Calculated properties

compound  method  linear birefringence  refractive index n  measured
alpha-strontium metasilicate  r2SCAN, of the electrons alone, at long wavelengths  0.036  1.623  refractive index = 1.599 (at 589 nm, in the basal plane)